Calculations on Si–H bond cleavage in Si(OH)2F-H by OH⁻ in aqueous solution (associative pathway, 3 additional explicit waters, etchant concentration 1 mol/L) with ωB97M-V/SMD//B3LYP-D4 (remark: this method missed its lab check) yield a Gibbs free energy of the reactant complex relative to the separated reactants at 25 °C of -21.2 kJ mol⁻¹, an activation free energy from the separated reactants to the first transition state (Si–O bond formation) at 25 °C of 25.4 kJ mol⁻¹, a free energy of intermediate 1 (adduct) at 25 °C with respect to the separated reactants of -20.1 kJ mol⁻¹, a Gibbs free energy of TS2 (Si–H bond cleavage) relative to the separated reactants at 25 °C of 24.6 kJ mol⁻¹, a Gibbs free energy of the second intermediate (bond cleaved, new group on the central atom) relative to the separated reactants at 25 °C of 2.6 kJ mol⁻¹ and a Gibbs energy ΔG of the post-reactive complex relative to the reactants at infinite separation (25 °C) of -107.1 kJ mol⁻¹. Calculations on SiHF-Si bond cleavage on model Si(100) (edge of a Si10 cage, H caps, etchant: OH⁻, solvent: water) (associative pathway, 3 additional explicit waters, etchant concentration 1 mol/L) with ωB97M-V/C-PCM//B3LYP-D4 (remark: this method missed its lab check) yield a Gibbs free energy of the reactant complex relative to the separated reactants at 25 °C of 38.6 kJ mol⁻¹, a free energy of intermediate 1 (adduct) at 25 °C with respect to the separated reactants of -29.8 kJ mol⁻¹, a Gibbs free energy of the second intermediate (bond cleaved, new group on the central atom) relative to the separated reactants at 25 °C of -31.5 kJ mol⁻¹, a ΔG‡ for H transfer via TS3 measured from the separated reactants at 25 °C of -18.4 kJ mol⁻¹ and a Gibbs energy ΔG of the post-reactive complex relative to the reactants at infinite separation (25 °C) of -98.0 kJ mol⁻¹. With ωB97M-V/SMD//B3LYP-D4, we obtain for Si-N bond breaking by H2O in the water-solvated Si(OH)3-NHCH3 cluster model of SiCN (associative mechanism, in pure water, 3 extra water molecules treated explicitly) (remark: this method missed its lab check) a Gibbs free energy of the reactant complex relative to the separated reactants at 25 °C of 10.5 kJ mol⁻¹, a free energy of intermediate 1 (adduct) at 25 °C with respect to the separated reactants of 51.7 kJ mol⁻¹, a ΔG(separated reactants → adduct Int2) at 25 °C of -13.1 kJ mol⁻¹, a Gibbs free energy change from the isolated reactants to transition state 3 (silicon–nitrogen bond scission) at 25 °C of -2.1 kJ mol⁻¹ and a Gibbs energy ΔG of the post-reactive complex relative to the reactants at infinite separation (25 °C) of -35.6 kJ mol⁻¹. With PBE0-D3(BJ)/SMD//B3LYP-D4, we obtain for the rupture of the Si–N linkage upon OH⁻ attack on Si(OH)3–NHSiF3 (a molecular model of silicon nitride) in aqueous media (associative pathway, 3 additional explicit waters, etchant concentration 1 mol/L) (remark: this method missed its lab check) a Gibbs free energy of the reactant complex relative to the separated reactants at 25 °C of -25.2 kJ mol⁻¹, a first transition-state free energy with respect to infinitely separated reactants (silicon–oxygen bond formation and hydrogen transfer, 25 °C) of 40.2 kJ mol⁻¹, a free energy of intermediate 1 (adduct) at 25 °C with respect to the separated reactants of 11.3 kJ mol⁻¹, a Gibbs free energy of the second transition state (H transfer) relative to the separated reactants at 25 °C of 57.0 kJ mol⁻¹, a ΔG(separated reactants → adduct Int2) at 25 °C of 58.3 kJ mol⁻¹ and a Gibbs free energy change from the isolated reactants to transition state 3 (silicon–nitrogen bond scission) at 25 °C of 63.2 kJ mol⁻¹. Calculations on the aqueous cleavage of the Si-Br bond of SiH3-Br by acid hydrolysis with H3O⁺ (3 further explicit waters, etchant at 1 mol/L, associative path) with PBE0-D3(BJ)/SMD//B3LYP-D4 (remark: this method missed its lab check; probably too high, as the hydronium must stay beside the bond) yield a Gibbs free energy of the reactant complex relative to the separated reactants at 25 °C of 31.6 kJ mol⁻¹, a ΔG(INT) vs. separated reactants (adduct, 25 °C) of 43.2 kJ mol⁻¹, a ΔG(TS2, Si–Br cleavage + H transfer) vs. separated reactants at 25 °C of 50.4 kJ mol⁻¹ and a Gibbs energy ΔG of the post-reactive complex relative to the reactants at infinite separation (25 °C) of 33.2 kJ mol⁻¹. Calculations on F⁻-induced rupture of the Si–Si bond in the model SiGe cluster SiH(GeH3)2-SiH3 in water (associative pathway, 3 additional explicit waters, etchant concentration 1 mol/L) with PBE0-D3(BJ)/SMD//B3LYP-D4 (remark: this method missed its lab check) yield a Gibbs free energy of the reactant complex relative to the separated reactants at 25 °C of 36.5 kJ mol⁻¹, a free energy of intermediate 1 (adduct) at 25 °C with respect to the separated reactants of 56.2 kJ mol⁻¹, a Gibbs free energy of the second intermediate (bond cleaved, new group on the central atom) relative to the separated reactants at 25 °C of 115.3 kJ mol⁻¹, a TS3 free energy relative to the reactants at infinite separation (Si-O bond-forming step with H transfer, T = 25 °C) of 122.5 kJ mol⁻¹ and a Gibbs energy ΔG of the post-reactive complex relative to the reactants at infinite separation (25 °C) of 4.7 kJ mol⁻¹. Calculations on the Si-N cleavage reaction in the SiN_x wet etch by aqueous HF (model cluster Si(NH2)3-NHSiH3) (associative pathway, 3 additional explicit waters, etchant concentration 1 mol/L) with ωB97M-V/SMD//B3LYP-D4 (remark: this method missed its lab check) yield a Gibbs free energy of the reactant complex relative to the separated reactants at 25 °C of 2.8 kJ mol⁻¹, an activation free energy from the separated reactants to the first transition state (Si–F bond formation) at 25 °C of 6.7 kJ mol⁻¹, a free energy of intermediate 1 (adduct) at 25 °C with respect to the separated reactants of -49.3 kJ mol⁻¹, a ΔG(separated reactants → adduct Int2) at 25 °C of 9.0 kJ mol⁻¹, a ΔG‡ for H transfer via TS3 measured from the separated reactants at 25 °C of 12.2 kJ mol⁻¹ and a free energy of adduct intermediate IM3 with respect to the isolated reactants at 25 °C of -7.4 kJ mol⁻¹. Calculations on the aqueous oxidation of the Ge-Si bond of GeH-Si at a corner of a ten-atom cage cut from silicon and capped with H, as on a (111) face, with Si elsewhere (a cluster model of SiGe) by HO2⁻ (3 additional explicit water molecules, 1 M etchant, stepwise oxidation) with ωB97M-V/SMD//B3LYP-D4 (remark: this method missed its lab check) yield a Gibbs free energy of the reactant complex relative to the separated reactants at 25 °C of 24.6 kJ mol⁻¹, an activation free energy from the separated reactants to the first transition state (Si–O bond formation) at 25 °C of 43.0 kJ mol⁻¹, a G(intermediate) − G(separated reactants) with the bond still intact at 25 °C of 4.6 kJ mol⁻¹, a Gibbs energy of the second transition state relative to the separated reactants (Ge-O forms, Ge-Si breaks and O-O breaks, 25 °C) of 43.4 kJ/mol and a Gibbs energy ΔG of the post-reactive complex relative to the reactants at infinite separation (25 °C) of -385.2 kJ mol⁻¹. Calculations on the joint attack of HF and H3O⁺ in water that cleaves the Ge–O bond of Ge(OH)2F-OSiH3 (a molecular model of SiGe oxide) (3 additional explicit water molecules, 1 M preassociated etchant, associative pathway) with ωB97M-V/C-PCM//B3LYP-D4 (remark: this method missed its lab check) yield a Gibbs free energy of the reactant complex relative to the separated reactants at 25 °C of 44.4 kJ mol⁻¹, a free energy of intermediate 1 (adduct) at 25 °C with respect to the separated reactants of 31.5 kJ mol⁻¹, a ΔG(separated reactants → adduct Int2) at 25 °C of -0.6 kJ mol⁻¹, a TS3 free energy relative to the reactants at infinite separation (Ge-O bond-forming step with H transfer, T = 25 °C) of 33.4 kJ mol⁻¹, a free energy of adduct intermediate IM3 with respect to the isolated reactants at 25 °C of -5.9 kJ mol⁻¹ and a Gibbs free energy change at 25 °C from the separated reactants to transition state 4 (in which 2 H transfers occur) of 6.6 kJ mol⁻¹. Calculations on the Si(OH)2O(SiH2O) ring + HF2⁻ reaction (aqueous, Si-O cleavage at Si(OH)2-O, strained SiO2 cluster model) (associative pathway, 3 additional explicit waters, etchant concentration 1 mol/L) with ωB97M-V/C-PCM//B3LYP-D4 (remark: this method missed its lab check) yield a Gibbs free energy of the reactant complex relative to the separated reactants at 25 °C of 4.9 kJ mol⁻¹, a first transition-state free energy with respect to infinitely separated reactants (silicon–fluorine bond formation and hydrogen transfer, 25 °C) of 21.1 kJ mol⁻¹, a ΔG(INT) vs. separated reactants (adduct, 25 °C) of -34.4 kJ mol⁻¹, a ΔG(TS2, Si–O cleavage + H transfer) vs. separated reactants at 25 °C of -33.2 kJ mol⁻¹ and a Gibbs energy ΔG of the post-reactive complex relative to the reactants at infinite separation (25 °C) of -103.1 kJ mol⁻¹. Calculations on the wet-etch step in which NH3 in water breaks the Al-O bond of the Al2O3 cluster model Al(OH)2(H2O)-OAl(OH)2(H2O) (microsolvated by 3 extra waters, 1 mol/L etchant, metal binds the entering ligand first) with ωB97M-V/SMD//B3LYP-D4 (remark: this method missed its lab check; includes the metal's uptake of water; the metal may hold too few waters; forms with a further bridge, which can be much lower, were left out) yield a Gibbs free energy of the reactant complex relative to the separated reactants at 25 °C of -28.5 kJ mol⁻¹, an activation free energy from the separated reactants to the first transition state (Al–N bond formation) at 25 °C of 12.3 kJ mol⁻¹, a Gibbs free energy of the intermediate (bond intact, new non-water ligand on the metal) relative to the separated reactants at 25 °C of -16.2 kJ mol⁻¹, a Gibbs free energy of TS2 (Al–O bond cleavage) relative to the separated reactants at 25 °C of 21.3 kJ mol⁻¹ and a Gibbs energy ΔG of the post-reactive complex relative to the reactants at infinite separation (25 °C) of 10.1 kJ mol⁻¹. Calculations on the aqueous cleavage of the Zr-N bond of ZrF3-NHZr(OH)3 (a cluster model of the oxidised surface of a nitride of Zr) by acid hydrolysis with H3O⁺ (3 further explicit waters, etchant at 1 mol/L, hydrolysis) with r2SCAN-D4/SMD//B3LYP-D4 (remark: this method missed its lab check; includes the metal's uptake of water; the metal may hold too few waters; forms with a further bridge, which can be much lower, were left out) yield a Gibbs free energy of the reactant complex relative to the separated reactants at 25 °C of -158.0 kJ mol⁻¹, a ΔG‡ (Zr–N cleavage, 25 °C, vs. separated reactants) of -105.3 kJ mol⁻¹ and a Gibbs energy ΔG of the post-reactive complex relative to the reactants at infinite separation (25 °C) of -226.1 kJ mol⁻¹. Calculations on the aqueous oxidation of the Si-Si bond of Si(OH)-Si at a corner of a ten-atom cage cut from silicon and capped with H, as on a (111) face (a cluster model of silicon) by peracetic acid (3 additional explicit water molecules, 1 M etchant, stepwise oxidation) with ωB97M-V/SMD//B3LYP-D4 (remark: this method missed its lab check) yield a Gibbs free energy of the reactant complex relative to the separated reactants at 25 °C of 16.7 kJ mol⁻¹, a free energy of TS1 with respect to the isolated reactants at 25 °C (Si–O formation with 2 H transfers) of 73.8 kJ mol⁻¹, a ΔG(INT) vs. separated reactants (adduct, 25 °C) of 72.6 kJ mol⁻¹, a ΔG(TS2) vs. separated reactants (Si–O forming, Si–Si and O–O breaking, 25 °C) of 88.8 kJ mol⁻¹ and a Gibbs energy ΔG of the post-reactive complex relative to the reactants at infinite separation (25 °C) of -486.5 kJ mol⁻¹. Calculations on the oxidation of the Ge–Si bond in the SiGe cluster model GeH(GeH3)2-SiH3 by HO2⁻ in water (3 additional explicit water molecules, 1 M etchant, stepwise oxidation) with LC-ωPBE-D3(BJ)/SMD//B3LYP-D4 (remark: this method missed its lab check) yield a Gibbs free energy of the reactant complex relative to the separated reactants at 25 °C of 14.9 kJ mol⁻¹, an activation free energy from the separated reactants to the first transition state (Si–O bond formation) at 25 °C of 36.0 kJ mol⁻¹, a G(INT1) − G(separated reactants) at 25 °C with the bond intact of 27.5 kJ mol⁻¹, a free-energy change at 25 °C from the separated reactants to the second intermediate (in which the bond is broken and the site left vacant) of 36.5 kJ mol⁻¹, a Gibbs energy of the third transition state relative to the separated reactants (Ge-O forms and O-O breaks, 25 °C) of 90.9 kJ/mol and a Gibbs energy ΔG of the post-reactive complex relative to the reactants at infinite separation (25 °C) of -405.3 kJ mol⁻¹. With r2SCAN-D4/SMD//B3LYP-D4, we obtain for the wet-etch step in which H3PO4 in water breaks the Si-N bond of the SiCN cluster model Si(CH3)3-NHSiH3 (direct mechanism with no adduct intermediate, 3 additional explicit waters, etchant concentration 1 mol/L) (remark: this method missed its lab check) a Gibbs free energy of the reactant complex relative to the separated reactants at 25 °C of 7.0 kJ mol⁻¹, a relative free energy of the TS (Si-O formation and Si-N cleavage, separated reactants = 0, 25 °C) of 48.9 kJ mol⁻¹ and a Gibbs energy ΔG of the post-reactive complex relative to the reactants at infinite separation (25 °C) of -47.2 kJ mol⁻¹. With r2SCAN-D4/SMD//B3LYP-D4, we obtain for the wet-etch step in which H3PO4 in water breaks the Si-O bond of the SiO2 cluster model Si(OH)3-OSiF3 (associative pathway, 3 additional explicit waters, etchant concentration 1 mol/L) (remark: this method missed its lab check) a Gibbs free energy of the reactant complex relative to the separated reactants at 25 °C of 7.6 kJ mol⁻¹, an activation free energy from the separated reactants to the first transition state (Si–O bond formation) at 25 °C of 48.1 kJ mol⁻¹, a ΔG(INT) vs. separated reactants (adduct, 25 °C) of 27.3 kJ mol⁻¹, a ΔG(TS2, Si–O cleavage + H transfer) vs. separated reactants at 25 °C of 60.4 kJ mol⁻¹ and a Gibbs energy ΔG of the post-reactive complex relative to the reactants at infinite separation (25 °C) of 13.4 kJ mol⁻¹. Calculations on the aqueous cleavage of the Si-O bond of Si(OH)3-OGe(OH)3 (a cluster model of SiGe's oxide) by F⁻ (3 further explicit waters, etchant at 1 mol/L, associative path) with LC-ωPBE-D3(BJ)/SMD//B3LYP-D4 (remark: this method missed its lab check) yield a Gibbs free energy of the reactant complex relative to the separated reactants at 25 °C of 9.5 kJ mol⁻¹, an activation free energy from the separated reactants to the first transition state (Si–F bond formation) at 25 °C of 41.9 kJ mol⁻¹, a ΔG(INT) vs. separated reactants (adduct, 25 °C) of 19.9 kJ mol⁻¹, a Gibbs free energy of TS2 (Si–O bond cleavage) relative to the separated reactants at 25 °C of 62.7 kJ mol⁻¹ and a Gibbs energy ΔG of the post-reactive complex relative to the reactants at infinite separation (25 °C) of 31.1 kJ mol⁻¹. With LC-ωPBE-D3(BJ)/SMD//B3LYP-D4, we obtain for the aqueous cleavage of the In-O bond of In(OH)2(H2O)-OSn(OH)3 (a cluster model of an oxide of In, Ga, Zn or Sn, such as IGZO or ITO) by HF with H3O⁺ (microsolvated by 3 additional H2O, c(preassociated etchant) = 1 mol/L, entering ligand first adds to the metal center) (remark: this method missed its lab check; includes the metal's uptake of water; the metal may hold too few waters; forms with a further bridge, which can be much lower, were left out) a Gibbs free energy of the reactant complex relative to the separated reactants at 25 °C of -152.9 kJ mol⁻¹, an activation free energy from the separated reactants to the first transition state (In–F bond formation) at 25 °C of -114.8 kJ mol⁻¹, a Gibbs free energy of the intermediate (bond intact, new non-water ligand on the metal) relative to the separated reactants at 25 °C of -169.5 kJ mol⁻¹, a Gibbs free energy of TS2 (In–O bond cleavage) relative to the separated reactants at 25 °C of -119.1 kJ mol⁻¹ and a Gibbs energy ΔG of the post-reactive complex relative to the reactants at infinite separation (25 °C) of -152.1 kJ mol⁻¹. Calculations on the aqueous cleavage of the Ge-Ge bond of GeH(SiH3)2-GeH3 (a cluster model of SiGe) by OH⁻ (3 further explicit waters, etchant at 1 mol/L, direct path with no adduct) with ωB97M-V/C-PCM//B3LYP-D4 (remark: this method missed its lab check) yield a Gibbs free energy of the reactant complex relative to the separated reactants at 25 °C of 46.7 kJ mol⁻¹, a first-step activation free energy measured from the separated reactants (Ge–O formation with Ge–Ge scission and H transfer, 25 °C) of 83.4 kJ mol⁻¹, a Gibbs energy with respect to the infinitely separated reactants of the intermediate with the bond cleaved and a new group attached to the centre at 25 °C of 75.9 kJ mol⁻¹, a Gibbs free energy of the second transition state (H transfer) relative to the separated reactants at 25 °C of 105.9 kJ mol⁻¹ and a Gibbs energy ΔG of the post-reactive complex relative to the reactants at infinite separation (25 °C) of 53.4 kJ mol⁻¹. Calculations on aqueous-phase HF attack cleaving the B–O linkage of a B(OH)F-OSi(OH)3 cluster representing borosilicate glass (associative pathway, 3 additional explicit waters, etchant concentration 1 mol/L) with LC-ωPBE-D3(BJ)/SMD//B3LYP-D4 (remark: this method missed its lab check) yield a Gibbs free energy of the reactant complex relative to the separated reactants at 25 °C of 21.2 kJ mol⁻¹, a first transition-state free energy with respect to infinitely separated reactants (boron–fluorine bond formation and hydrogen transfer, 25 °C) of 36.5 kJ mol⁻¹, a free energy of intermediate 1 (adduct) at 25 °C with respect to the separated reactants of -9.5 kJ mol⁻¹, a ΔG(separated reactants → adduct Int2) at 25 °C of 10.6 kJ mol⁻¹, a Gibbs free energy change from the isolated reactants to transition state 3 (boron–oxygen bond scission) at 25 °C of 34.2 kJ mol⁻¹ and a Gibbs energy ΔG of the post-reactive complex relative to the reactants at infinite separation (25 °C) of 1.9 kJ mol⁻¹. Calculations on Ga-P bond breaking by H2O in the water-solvated GaCl2(H2O)-PH2 cluster model of GaP (3 extra explicit H2O, pure water, hydrolysis reaction) with r2SCAN-D4/SMD//B3LYP-D4 (remark: this method missed its lab check; includes the metal's uptake of water; the metal may hold too few waters) yield a Gibbs free energy of the reactant complex relative to the separated reactants at 25 °C of -11.8 kJ mol⁻¹, a Gibbs free energy of the first transition state (H transfer) relative to the separated reactants at 25 °C of 33.8 kJ mol⁻¹, a G_INT − ΣG(isolated reactants) at 25 °C for the intact-bond intermediate with nothing new on the metal apart from water of 6.0 kJ mol⁻¹ and a Gibbs energy ΔG of the post-reactive complex relative to the reactants at infinite separation (25 °C) of -13.6 kJ mol⁻¹. Calculations on Si–O scission (cluster: Si(CH3)2F-OSiH3, model for: low-k OSG, etchant: HF, solvent: water) (associative pathway, 3 additional explicit waters, etchant concentration 1 mol/L) with ωB97M-V/SMD//B3LYP-D4 (remark: this method missed its lab check) yield a Gibbs free energy of the reactant complex relative to the separated reactants at 25 °C of 31.5 kJ mol⁻¹, a free energy of TS1 with respect to the isolated reactants at 25 °C (Si–F formation with 2 H transfers) of 65.5 kJ mol⁻¹, a ΔG(INT) vs. separated reactants (adduct, 25 °C) of 65.2 kJ mol⁻¹, a ΔG(TS2, Si–O cleavage + H transfer) vs. separated reactants at 25 °C of 68.8 kJ mol⁻¹ and a Gibbs energy ΔG of the post-reactive complex relative to the reactants at infinite separation (25 °C) of 20.3 kJ mol⁻¹. With r2SCAN-D4/SMD//B3LYP-D4, we obtain for the aqueous cleavage of the Si-Si bond of SiH2(OH)-SiF3 (a cluster model of silicon) by OH⁻ (3 further explicit waters, etchant at 1 mol/L, associative path) (remark: this method missed its lab check) a Gibbs free energy of the reactant complex relative to the separated reactants at 25 °C of -27.3 kJ mol⁻¹, a free energy of TS1 with respect to the isolated reactants at 25 °C (Si–O formation with 2 H transfers) of 18.8 kJ mol⁻¹, a free energy of intermediate 1 (adduct) at 25 °C with respect to the separated reactants of -22.1 kJ mol⁻¹, a ΔG‡ of TS2 (Si–Si scission, 25 °C) measured from the separated reactants of -11.0 kJ mol⁻¹, a Gibbs free energy of the second intermediate (bond cleaved, new group on the central atom) relative to the separated reactants at 25 °C of -52.7 kJ mol⁻¹ and a Gibbs energy of the third transition state relative to the separated reactants (2 Si-O bonds form and H transfer, 25 °C) of -13.6 kJ/mol. Calculations on the aqueous cleavage of the Si-N bond of Si(NH2)2-NH in the ring Si(NH2)2NH(SiH2NH)2 (a cluster model of silicon nitride) by water (associative mechanism, in pure water, 3 extra water molecules treated explicitly) with PBE0-D3(BJ)/SMD//B3LYP-D4 (remark: this method missed its lab check) yield a Gibbs free energy of the reactant complex relative to the separated reactants at 25 °C of 6.1 kJ mol⁻¹, an activation free energy from the separated reactants to the first transition state (Si–O bond formation) at 25 °C of 73.3 kJ mol⁻¹, a free energy of intermediate 1 (adduct) at 25 °C with respect to the separated reactants of -0.2 kJ mol⁻¹, a Gibbs free energy of the second transition state (H transfer) relative to the separated reactants at 25 °C of 25.3 kJ mol⁻¹, a ΔG(separated reactants → adduct Int2) at 25 °C of 26.6 kJ mol⁻¹ and a Gibbs energy ΔG of the post-reactive complex relative to the reactants at infinite separation (25 °C) of -40.2 kJ mol⁻¹. With r2SCAN-D4/SMD//B3LYP-D4, we obtain for the aqueous cleavage of the Ge-S bond of Ge(OH)3-SGeH3 (a cluster model of sulfur-passivated germanium) by OH⁻ (associative pathway, 3 additional explicit waters, etchant concentration 1 mol/L) (remark: this method missed its lab check) a Gibbs free energy of the reactant complex relative to the separated reactants at 25 °C of -19.4 kJ mol⁻¹, an activation free energy from the separated reactants to the first transition state (Ge–O bond formation) at 25 °C of 24.4 kJ mol⁻¹, a ΔG(INT) vs. separated reactants (adduct, 25 °C) of -9.7 kJ mol⁻¹, a Gibbs free energy of TS2 (Ge–S bond cleavage) relative to the separated reactants at 25 °C of -1.7 kJ mol⁻¹ and a Gibbs energy ΔG of the post-reactive complex relative to the reactants at infinite separation (25 °C) of -27.0 kJ mol⁻¹. With ωB97M-V/C-PCM//B3LYP-D4, we obtain for the Si–O bond-breaking step in the wet etching of SiO2 (modeled by the Si(OH)3-OSi(OH)3 cluster) by aqueous HF with HCl (3 additional explicit water molecules, 1 M preassociated etchant, associative pathway) (remark: this method missed its lab check) a Gibbs free energy of the reactant complex relative to the separated reactants at 25 °C of 15.1 kJ mol⁻¹, a first transition-state free energy with respect to infinitely separated reactants (silicon–fluorine bond formation and hydrogen transfer, 25 °C) of 51.2 kJ mol⁻¹, a free energy of intermediate 1 (adduct) at 25 °C with respect to the separated reactants of 25.4 kJ mol⁻¹, a ΔG(separated reactants → adduct Int2) at 25 °C of 15.4 kJ mol⁻¹, a Gibbs free energy change from the isolated reactants to transition state 3 (silicon–oxygen bond scission) at 25 °C of 22.0 kJ mol⁻¹ and a Gibbs energy ΔG of the post-reactive complex relative to the reactants at infinite separation (25 °C) of 0.7 kJ mol⁻¹. Calculations on Si–Si bond cleavage in SiH(SiH3)2-SiH3 (a cluster model of silicon) via acid hydrolysis with aqueous H3O⁺ (direct mechanism with no adduct intermediate, 3 additional explicit waters, etchant concentration 1 mol/L) with DLPNO-CCSD(T)/CBS//B3LYP-D4 plus ωB97M-V/SMD solvation (remark: this method missed its lab check; probably too high, as the hydronium must stay beside the bond) yield a Gibbs free energy of the reactant complex relative to the separated reactants at 25 °C of 35.4 kJ mol⁻¹, a Gibbs energy at 25 °C of the activated complex (forming Si···O, breaking Si···Si, transfer of 2 H) minus that of the isolated reactants of 208.4 kJ mol⁻¹ and a Gibbs energy ΔG of the post-reactive complex relative to the reactants at infinite separation (25 °C) of 4.5 kJ mol⁻¹. Calculations on Si–C scission (cluster: Si(CH3)2(OH)-CH3, model for: low-k OSG, etchant: HF, solvent: water) (3 additional explicit water molecules, 1 M etchant, dissociative pathway) with r2SCAN-D4/SMD//B3LYP-D4 (remark: this method missed its lab check) yield a Gibbs free energy of the reactant complex relative to the separated reactants at 25 °C of 17.6 kJ mol⁻¹, a Gibbs energy of the first transition state relative to the separated reactants (Si-C breaks and H transfer, 25 °C) of 143.1 kJ/mol, a ΔG(intermediate) vs. separated reactants (bond broken, site left vacant, 25 °C) of 107.2 kJ mol⁻¹, a relative free energy of TS2 at 25 °C (Si-F bond formation, separated reactants taken as zero) of 131.8 kJ mol⁻¹ and a Gibbs energy ΔG of the post-reactive complex relative to the reactants at infinite separation (25 °C) of -103.0 kJ mol⁻¹. Calculations on the wet-etch step in which HF in water breaks the In-P bond of the InP cluster model InCl2(H2O)-PH2 (microsolvated by 3 extra waters, 1 mol/L etchant, metal binds the entering ligand first) with ωB97M-V/SMD//B3LYP-D4 (remark: this method missed its lab check; includes the metal's uptake of water; the metal may hold too few waters) yield a Gibbs free energy of the reactant complex relative to the separated reactants at 25 °C of 11.1 kJ mol⁻¹, a first transition-state free energy with respect to infinitely separated reactants (indium–fluorine bond formation and hydrogen transfer, 25 °C) of 30.4 kJ mol⁻¹, a ΔG of the first intermediate (bond unbroken, new non-aqua ligand on the metal) vs. separated reactants at 25 °C of 16.9 kJ mol⁻¹, a Gibbs free energy of the second transition state (H transfer) relative to the separated reactants at 25 °C of 66.2 kJ mol⁻¹, a Gibbs energy of the 2nd intermediate with respect to the infinitely separated reactants at 25 °C (bond retained, new group other than water coordinated to the metal) of -0.7 kJ mol⁻¹ and a Gibbs free energy change from the isolated reactants to transition state 3 (indium–phosphorus bond scission) at 25 °C of 11.0 kJ mol⁻¹. With ωB97M-V/SMD//B3LYP-D4, we obtain for the aqueous oxidation of the Si-B bond of SiH2(OH)-BH3⁻ (a cluster model of boron-doped silicon) by H2O2 (3 further explicit waters, etchant at 1 mol/L, one-step oxidation) (remark: this method missed its lab check) a Gibbs free energy of the reactant complex relative to the separated reactants at 25 °C of 22.4 kJ mol⁻¹ and a Gibbs energy ΔG of the post-reactive complex relative to the reactants at infinite separation (25 °C) of -465.4 kJ mol⁻¹. With LC-ωPBE-D3(BJ)/SMD//B3LYP-D4, we obtain for the SiF-NH + HF/H3O⁺ reaction (aq, Si–N cleavage, corner site of the Si4(NH)6 cage model of silicon nitride, other corners bearing H) (3 additional explicit water molecules, 1 M preassociated etchant, associative pathway) (remark: this method missed its lab check) a Gibbs free energy of the reactant complex relative to the separated reactants at 25 °C of -19.1 kJ mol⁻¹, a free energy of TS1 with respect to the isolated reactants at 25 °C (Si–F formation with 2 H transfers) of -6.1 kJ mol⁻¹, a ΔG(INT) vs. separated reactants (adduct, 25 °C) of -88.0 kJ mol⁻¹ and a Gibbs energy ΔG of the post-reactive complex relative to the reactants at infinite separation (25 °C) of -166.7 kJ mol⁻¹. Calculations on Si-Ge bond breaking by H2O in the water-solvated SiF3-GeH3 cluster model of SiGe (associative mechanism, in pure water, 3 extra water molecules treated explicitly) with r2SCAN-D4/SMD//B3LYP-D4 (remark: this method missed its lab check) yield a Gibbs free energy of the reactant complex relative to the separated reactants at 25 °C of 19.7 kJ mol⁻¹, a first transition-state free energy with respect to infinitely separated reactants (silicon–oxygen bond formation and hydrogen transfer, 25 °C) of 50.8 kJ mol⁻¹, a ΔG(INT) vs. separated reactants (adduct, 25 °C) of 7.4 kJ mol⁻¹, a G(TS2) − ΣG(isolated reactants) for Si–Ge bond breaking with 2 H transfers at 25 °C of 66.3 kJ mol⁻¹ and a Gibbs energy ΔG of the post-reactive complex relative to the reactants at infinite separation (25 °C) of -80.1 kJ mol⁻¹.